- In2NP (P-6m2): vdW-DF-cx average Fermi velocity 2.270 10⁵ m/s
- intermetallic CoFe (R-3m): PBEsol average Fermi velocity 2.888 10⁵ m/s, largest atomic spin magnetic moment 2.519 Bohr magnetons, energy per atom referenced to the Amm2 structure 69.48 meV per atom [measured: Fe0.5Co0.5 (alloy): ordered moment = 2.9 μB (for Fe, neutron diffraction)]
- L1₁-ordered CuPt: PBE average Fermi velocity 7.351 10⁵ m/s
- intermetallic Ru2PtNi (P3m1), -1.5% biaxial strain parallel to (0001): SCAN average Fermi velocity 3.483 10⁵ m/s, E_strained − E_unstrained 10.48 meV per atom, ⟨σ_∥⟩ (tension positive) -8.912 GPa
- intermetallic CoAl3 (Pm-3m), under uniaxial strain of -1.2% in the [111] direction: LDA (remark: doubtful) average Fermi velocity 5.530 10⁵ m/s
- intermetallic FeCo3 (Pm-3m): PBEsol (remark: doubtful) average Fermi velocity 2.942 10⁵ m/s
- Cu3Au-type LiAu3: LDA+SOC average Fermi velocity 7.661 10⁵ m/s
- SnBiBr (tin bismuth bromide) (P3m1): r²SCAN+D3(BJ) average Fermi velocity 3.521 10⁵ m/s
- Ni2NH (P-4m2), P = 8 GPa: PBE average Fermi velocity 1.850 10⁵ m/s
- intermetallic Nb2MnFe (P4/mmm): PBE (remark: doubtful) average Fermi velocity 3.189 10⁵ m/s
- CdSnS2 (cadmium tin sulfide) (P4mm): LDA average Fermi velocity 4.579 10⁵ m/s
- intermetallic FeCoPtNi (Pmmm), under uniaxial strain of +1% in the [010] direction: LDA (remark: doubtful) average Fermi velocity 3.381 10⁵ m/s
- NaSb (sodium antimonide) (P4/mmm): AM05 average Fermi velocity 10.48 10⁵ m/s
- HfSi (hafnium silicide) (Cmmm), at the lattice parameters of TiSi: WC average Fermi velocity 6.966 10⁵ m/s
- VAs (vanadium arsenide) (P63/mmc): PBE (remark: doubtful) average Fermi velocity 2.062 10⁵ m/s
- MnCoPtNi (Pmmm), -2.25% biaxial strain in the (100) plane, other dimensions held: PBEsol average Fermi velocity 2.709 10⁵ m/s, spin polarization near the Fermi level 37.59 %, largest atomic spin magnetic moment 2.659 Bohr magnetons, ⟨σ_∥⟩ (tension positive) -13.59 GPa
- PbSb (lead antimonide) (P4/mmm): PBEsol (remark: doubtful) average Fermi velocity 11.26 10⁵ m/s
- Ti2SiGe (C2/m), +1% biaxial strain in the (001) plane: revPBE (remark: doubtful) average Fermi velocity 3.682 10⁵ m/s
- NiAs-type MoN (P63/mmc): PBE+D3(BJ) average Fermi velocity 6.968 10⁵ m/s
- HfTiN2 (P-6m2), +2.25% shear strain between [11-20] and [1-100]: r2SCAN (remark: doubtful) average Fermi velocity 4.205 10⁵ m/s
- hcp Ag (P63/mmc): LDA (remark: doubtful) average Fermi velocity 13.52 10⁵ m/s
- intermetallic LuIn3 (Pm-3m): PBE average Fermi velocity 7.874 10⁵ m/s, isotropic shear modulus μ (Hill approximation) 23.68 GPa, Hill-averaged Young's modulus 62.07 GPa, elastic stiffness c11 83.17 GPa, elastic stiffness c12 40.26 GPa, elastic stiffness c44 25.30 GPa
- VMoN2 (vanadium molybdenum nitride) (P4/mmm), P = 3 GPa: PBEsol (remark: doubtful) average Fermi velocity 3.969 10⁵ m/s, largest atomic spin magnetic moment 0.405 Bohr magnetons
- TiMoN2 (titanium molybdenum nitride) (P-3m1), +1% biaxial strain parallel to (0001): r2SCAN average Fermi velocity 3.425 10⁵ m/s, E_strained − E_unstrained 3.524 meV per atom, ⟨σ_∥⟩ (tension positive) 6.100 GPa